Computed values

Calculations on Zr substituting for Ni at the Σ9 (221)[1-10] symmetric tilt grain boundary in CsCl-type NiAl (zirconium at an areal density of one atom per 0.25 nm² of interface, tensile loading normal to the interface at 0 K, no transverse strain allowed, 56-site bicrystal with a minimum width of 4.0 Å and interfaces 14 Å apart) with DFT-r2SCAN (remark: not checked against measurements; a lower structure of the boundary may exist; usually a few % past an instability) yield a theoretical tensile strength from the maximum of the normal stress–strain curve of 15.9 GPa. Calculations on TaN in P$\bar{6}$m2, #187 (WC structure, under uniaxial tensile stress along [0001]) with DFT-r2SCAN (remark: this method missed its lab check; in r2SCAN an instability sets in before the peak) yield an ideal tensile strength (ITS, first local maximum in true stress) of 121.0 GPa and an ideal strength to Young's modulus ratio of 0.149. Calculations on Al in Fm$\bar{3}$m, #225 (under uniaxial tension along [110], all other stress components relaxed) with DFT-PBEsol (remark: the same calculation in r2SCAN missed its lab check) yield an ideal tensile strength (ITS, first local maximum in true stress) of 4.98 GPa. With RPBE, we obtain for Si in Fd$\bar{3}$m, #227 (stretched along [111] with all other stress components relaxed to a constant 2 GPa hydrostatic tension, stress and strain in excess of their hydrostatic values) (remark: not checked against measurements) an ideal tensile strength (ITS, first local maximum in true stress) of 16.1 GPa and a nominal tensile strain at the stress maximum of 17.5 %. With RPBE, we obtain for ZrO$_2$ in P4$_2$/nmc, #137 (tetragonal structure, in tension along [001], other stresses relaxed) (remark: the same calculation in r2SCAN missed its lab check; in r2SCAN an instability sets in before the peak) an ideal tensile strength (ITS, first local maximum in true stress) of 10.5 GPa. Calculations on Rh in Fm$\bar{3}$m, #225 (stretched along [100] with all other stress components relaxed to a constant 2 GPa hydrostatic tension, stress and strain in excess of their hydrostatic values) with RPBE (remark: not checked against measurements; in r2SCAN an instability sets in before the peak) yield an ideal tensile strength (ITS, first local maximum in true stress) of 30.6 GPa and a nominal tensile strain at the stress maximum of 30 %. With DFT-PBEsol, we obtain for AlN in P6$_3$mc, #186 (hexagonal wurtzite, uniaxial [0001] tension superimposed on a constant hydrostatic tensile preload of 2 GPa, other stresses relaxed, stress and strain zeroed after preloading) (remark: not checked against measurements) an ideal tensile strength (ITS, first local maximum in true stress) of 38.6 GPa and a nominal tensile strain at the stress maximum of 15.8 %. Calculations on C in Fd$\bar{3}$m, #227 (stretched along [111] with all other stress components relaxed to a constant 2 GPa hydrostatic tension, stress and strain in excess of their hydrostatic values) with DFT-PBEsol (remark: not checked against measurements) yield an ideal tensile strength (ITS, first local maximum in true stress) of 86.4 GPa and a nominal tensile strain at the stress maximum of 12.5 %. Calculations on TiN in Fm-3m (in tension along [110], other stresses relaxed) with RPBE (remark: the same calculation in r2SCAN missed its lab check; in r2SCAN an instability sets in before the peak) yield an ideal tensile strength (ITS, first local maximum in true stress) of 48.1 GPa. With HSE06 on r2SCAN geometries, we obtain for Si$_3$N$_4$ in P6$_3$/m, #176 (β-Si$_3$N$_4$ structure, uniaxial tensile stress along [0001]) (remark: the same calculation in r2SCAN missed its lab check) an ideal strength in tension, estimated at the strain where the r2SCAN stress peaks of 59.8 GPa. With DFT-r2SCAN, we obtain for NbN in Fm$\bar{3}$m, #225 (under uniaxial tension along [111], all other stress components relaxed) (remark: this method missed its lab check; in r2SCAN the structure is unstable, or nearly so, even before it's strained; another distortion may set in much earlier; earlier instabilities weren't tested) an ideal tensile strength (ITS, first local maximum in true stress) of 101.4 GPa and an ideal strength to Young's modulus ratio of 0.551. Calculations on MgO in Fm-3m (in tension along [100], other stresses relaxed) with HSE06 on r2SCAN geometries (remark: the same calculation in r2SCAN missed its lab check; in r2SCAN an instability sets in before the peak) yield an ideal strength in tension, estimated at the strain where the r2SCAN stress peaks of 16.3 GPa.